Within r2SCAN+D4, ScTeI (space group P2_1/m) is found to have an electron DOS mass of 2.79 m_e, a smallest splitting between the lowest and next conduction bands near the conduction band minimum of 0.00 eV, an electron effective mass in the lightest direction of 0.87 m_e, a largest principal value of the conduction-band effective mass tensor of 5.97 m_e, a vertical energy gap from the conduction band edge to the next band up of 0.07 eV and a hole density-of-states effective mass of 1.21 m_e. Within DFT-r2SCAN, ordered Ba0.5Sr0.5O (space group R-3m) is found to have an electron DOS mass of 1.222 m_e, an electron effective mass in the lightest direction of 0.512 m_e, a largest principal value of the conduction-band effective mass tensor of 0.558 m_e, a vertical energy gap from the conduction band edge to the next band up of 3.40 eV, a hole density-of-states effective mass of 6.764 m_e and a minimum eigenvalue of the hole effective-mass tensor of 1.899 m_e. CaRbSb (space group P4/nmm) was studied in DFT-r2SCAN, where its electron DOS mass equals 0.94 m_e, its electron effective mass in the lightest direction equals 0.44 m_e, its largest principal value of the conduction-band effective mass tensor equals 0.68 m_e, its vertical energy gap from the conduction band edge to the next band up equals 0.54 eV, its hole density-of-states effective mass equals 11.77 m_e and its minimum eigenvalue of the hole effective-mass tensor equals 2.16 m_e. Within r2SCAN+rVV10, CuTeSeCl (space group P2_1/c) is found to have an electron DOS mass of 1.51 m_e, an electron effective mass in the lightest direction of 0.72 m_e, a largest principal value of the conduction-band effective mass tensor of 5.22 m_e, a vertical energy gap from the conduction band edge to the next band up of 0.51 eV, a hole density-of-states effective mass of 3.84 m_e and a minimum eigenvalue of the hole effective-mass tensor of 1.66 m_e. Bi2AcLi3 (space group P-3m1) was studied in r2SCAN+rVV10, where its electron DOS mass equals 0.88 m_e, its electron effective mass in the lightest direction equals 0.28 m_e, its largest principal value of the conduction-band effective mass tensor equals 0.47 m_e, its vertical energy gap from the conduction band edge to the next band up equals 1.41 eV, its hole density-of-states effective mass equals 0.88 m_e and its minimum eigenvalue of the hole effective-mass tensor equals 0.14 m_e. ordered ZrI1.5Br0.5 (space group Pmn2_1) was studied in r2SCAN+rVV10, where its electron DOS mass equals 5.07 m_e, its electron effective mass in the lightest direction equals 0.44 m_e, its vertical energy gap from the conduction band edge to the next band up equals 0.00 eV, its hole density-of-states effective mass equals 1.37 m_e, its minimum eigenvalue of the hole effective-mass tensor equals 0.84 m_e and its hole effective mass in the heaviest direction equals 1.13 m_e. ZrRb2O3 (space group Cmc2_1) was studied in DFT-r2SCAN, where its electron DOS mass equals 0.52 m_e, its electron effective mass in the lightest direction equals 0.52 m_e, its largest principal value of the conduction-band effective mass tensor equals 0.53 m_e, its vertical energy gap from the conduction band edge to the next band up equals 1.75 eV, its hole density-of-states effective mass equals 14.35 m_e and its minimum eigenvalue of the hole effective-mass tensor equals 18.61 m_e. Within DFT-r2SCAN, MgCu2SiSe4 (space group Pmn2_1) is found to have an electron DOS mass of 0.177 m_e, an electron effective mass in the lightest direction of 0.175 m_e, a largest principal value of the conduction-band effective mass tensor of 0.202 m_e, a vertical energy gap from the conduction band edge to the next band up of 0.68 eV, a hole density-of-states effective mass of 1.217 m_e and a minimum eigenvalue of the hole effective-mass tensor of 0.408 m_e. Within DFT-r2SCAN, BaAg2SiSe4 (space group I222) is found to have an electron DOS mass of 0.245 m_e, an electron effective mass in the lightest direction of 0.17 m_e, a largest principal value of the conduction-band effective mass tensor of 0.393 m_e, a vertical energy gap from the conduction band edge to the next band up of 1.58 eV, a hole density-of-states effective mass of 0.39 m_e and a minimum eigenvalue of the hole effective-mass tensor of 0.337 m_e. Zn3SeS2 (space group Imm2) was studied in DFT-r2SCAN, where its electron DOS mass equals 0.171 m_e, its electron effective mass in the lightest direction equals 0.176 m_e, its largest principal value of the conduction-band effective mass tensor equals 0.177 m_e, its vertical energy gap from the conduction band edge to the next band up equals 2.13 eV, its hole density-of-states effective mass equals 1.045 m_e and its minimum eigenvalue of the hole effective-mass tensor equals 0.293 m_e. CaGeAsBr3 (space group P3m1) was studied in r2SCAN+rVV10, where its electron DOS mass equals 0.35 m_e, its electron effective mass in the lightest direction equals 0.10 m_e, its largest principal value of the conduction-band effective mass tensor equals 16.86 m_e, its vertical energy gap from the conduction band edge to the next band up equals 2.85 eV, its hole density-of-states effective mass equals 2.25 m_e and its minimum eigenvalue of the hole effective-mass tensor equals 0.56 m_e. KLiZnO2 (space group P3m1) was studied in DFT-r2SCAN, where its electron DOS mass equals 0.35 m_e, its electron effective mass in the lightest direction equals 0.33 m_e, its largest principal value of the conduction-band effective mass tensor equals 0.43 m_e, its vertical energy gap from the conduction band edge to the next band up equals 3.37 eV, its hole density-of-states effective mass equals 5.41 m_e and its minimum eigenvalue of the hole effective-mass tensor equals 2.20 m_e.